Compound & Symmetry & Functional & Remark & Magnetization M [μB per atom] \\
\hline
hexagonal TiGeSb$_2$S$_6$ & No. 182 & optB86b-vdW & - & 0.00 \\
orthorhombic Mg$_2$MnSnO$_6$ & No. 73 & r2SCAN+U+rVV10 & - & 0.00 \\
trigonal InMo$_2$N$_3$ & No. 164 & r2SCAN & - & 0.00 \\
TlFeTe2 & P21/c & r2SCAN+rVV10 & - & 0.00 \\
orthorhombic Ru$_2$O$_5$ & No. 62 & r2SCAN & - & 0.00 \\
HoOCl & R-3m & r2SCAN+rVV10 & 4f moments left out & 0.00 \\
orthorhombic K$_2$BaMgI$_6$ & No. 36 & r2SCAN & - & 0.00 \\
Fe3Cu5 & C2/m & r2SCAN & the magnetic order is undecided & 1.00 \\